Simulation summary

Task: estimate the LAK result for KSb [P21/c].
Answer: volumetric mass density 3.37 g/cm³
Experiment gives KSb (P21/c) a density of 3.571 g/cm³ (LiAs type, single crystal, X-ray density, X-ray diffraction).

Task: estimate the r2SCAN+rVV10 result for Mg2Cr2S5 [C2/m].
Answer: volumetric mass density 3.24 g/cm³ and cohesive energy (E_coh) 4.27 eV per atom

Task: estimate the r²SCAN result for the (100) face of C15 LaNi2 [Fd-3m] (no spin).
Answer: work function 2.83 eV

Q: What does r2SCAN+rVV10 give for SnW2Se6 [P312]?
A: The magnetization M is 0.00 Bohr magnetons per atom.

Q: What does r²SCAN give for Fe6CoIrPt [P-3m1]?
A: The shear elastic modulus is 90 GPa and the elastic modulus (E) is 235 GPa.

Q: What does r²SCAN give for B5C2N5 [P3m1]?
A: The volumetric mass density is 3.50 g/cm³, the ΔE vs. competing phases is 141 meV per atom and the cohesive energy (E_coh) is 6.85 eV per atom.

Task: estimate the r²SCAN result for NbMn6Os3 [R32].
Answer: largest site-resolved magnetic moment 3.89 Bohr magnetons, magnetization 0.03 T, Fermi-level spin polarization magnitude 15 % and energy of the lowest non-ferromagnetic order relative to the ferromagnetic state -185.3 meV per magnetic atom

Q: What does HSE give for La2AgTiO6 [P21/c]?
A: The calculated electronic band gap is 1.43 eV.

Task: estimate the r2SCAN+U result for NaMn2ScO4 [R-3m].
Answer: largest site-resolved magnetic moment 3.96 Bohr magnetons, magnetization 0.00 T and energy of the lowest non-ferromagnetic order relative to the ferromagnetic state -136 meV per magnetic atom

Q: What does r²SCAN give for Sc2TiSi [P4/nmm] (remark: the magnetic order is undecided)?
A: The magnetization M is 0.00 Bohr magnetons per atom.

Q: What does r²SCAN give for the (001) face of Sc2SbSe [Pmmn]?
A: The work function is 3.65 eV.

Task: estimate the r²SCAN result for Ag2GaBO4 [P1].
Answer: volumetric mass density 6.08 g/cm³, ΔE vs. competing phases 80 meV per atom and cohesive energy (E_coh) 4.74 eV per atom

Task: estimate the r²SCAN result for CaZnSn2 [R-3m].
Answer: magnetization M 0.00 Bohr magnetons per atom

Task: estimate the r2SCAN+U result for CuFeSc2O5 [Pmma].
Answer: shear elastic modulus 64 GPa and elastic modulus (E) 167 GPa

Task: estimate the r²SCAN result for Y4Ge [P-1].
Answer: ΔEf -0.44 eV per atom

Task: estimate the r2SCAN+rVV10 result for HoMnPS [P3m1] (remark: 4f moments left out).
Answer: magnetization M 0.00 Bohr magnetons per atom

Task: estimate the r2SCAN+U result for the (21-31) face of La3MoO6 [R-3].
Answer: specific surface energy 1.00 J/m^2

Q: What does r2SCAN+U give for IrV2O5 [P4/mmm]?
A: The magnetization M is 0.00 Bohr magnetons per atom.

Task: estimate the r²SCAN result for the (101) face of Mn2CoGa [P4/mmm].
Answer: specific surface energy 2.00 J/m^2

Task: estimate the r2SCAN+rVV10 result for CoNi2P [P42/n].
Answer: ΔEf -0.37 eV per atom

Task: estimate the r2SCAN+U result for NiTiSiO5 [C2/m].
Answer: ΔEf -2.69 eV per atom

Q: What does r²SCAN give for LiAlH4 (lithium alanate) [Pnc2] (remark: the crystal is unstable)?
A: The ΔE for H2 release is 0.19 eV per molecule.

Task: estimate the r²SCAN result for CaNi4Ga2 [P42/mnm].
Answer: volumetric mass density 7.01 g/cm³, ΔE vs. competing phases 54 meV per atom, cohesive energy (E_coh) 4.10 eV per atom and N(EF) 0.58 per eV per atom

Task: estimate the HSE result for NaLiCdSiSe4 [Pc].
Answer: calculated electronic band gap 3.24 eV

Task: estimate the GGA-PBEsol result for Hg2CdSe2 [R-3m].
Answer: ΔEf -0.23 eV per atom

Q: What does r2SCAN+U give for Ge3MoO6 [P-1]?
A: The volume per atom is 15.2 A^3/atom.

Task: estimate the r²SCAN result for LiY2O3 [Cmmm].
Answer: compression modulus 147 GPa

Q: What does r2SCAN with spin-orbit coupling in second variation give for ReFe [P4/nmm]?
A: The μ_orb of the most magnetic atom (r2SCAN) is 0.090 Bohr magnetons.

Task: estimate the HSE result for La6NiAl4SiO18 [I4/mmm].
Answer: magnetization M 0.00 Bohr magnetons per atom

Task: estimate the r2SCAN+rVV10 result for Ni3GeS5 [P212121].
Answer: calculated electronic band gap 0.45 eV

Q: What does r²SCAN give for Ti3Ag2Ge3 [P4/mmm]?
A: The volume per atom is 17.0 A^3/atom.

Task: estimate the r2SCAN+DMFT at 600 K with a fixed double counting, paramagnetic result for CoPd5Si2 [P-4].
Answer: paramagnetic DMFT band gap 0.0 eV, maximum DMFT instantaneous local moment √⟨m_z²⟩ 1.68 Bohr magnetons and max. long-lived local moment mz (DMFT, PM phase) 1.08 Bohr magnetons